We ran RPBE on rescaled rev-vdW-DF2 geometries on subsurface interstitial O under the Mo/Si-terminated tetragonal MoSi2(110) surface (the most weakly bound atom of an adsorbed layer of 5.6 O atoms/nm² (3 per cell), with the others left on the surface, most stable site up to 2.15 Å deep) (remark: the same calculation in rev-vdW-DF2 missed its lab check on pure metals; metastable, as a structure with another adatom moved lies lower) and found that its energy difference ΔE with respect to O at the surface adsorption site is 1.91 eV. When an interstitial O atom beneath the NiAl(100) surface with Al termination (energetically most favourable site 2.15–4.3 Å into the slab, at 1.5 O atoms per square nanometre) is calculated with r2SCAN+rVV10 on rescaled rev-vdW-DF2 geometries (remark: the same calculation in rev-vdW-DF2 missed its lab check on pure metals), the energy difference ΔE with respect to O at the surface adsorption site is 3.43 eV. When interstitial oxygen just below the tungsten (110) surface (adsorbate density 5.3 O nm⁻² (3/cell), lowest-energy position of the weakest-bound atom for depths from 2.15 to 4.3 Å, remaining adsorbates on the surface) is calculated with RPBE on rescaled rev-vdW-DF2 geometries (remark: the same calculation in rev-vdW-DF2 missed its lab check on pure metals; not fully relaxed), the energy difference ΔE with respect to O at the surface adsorption site is 4.79 eV.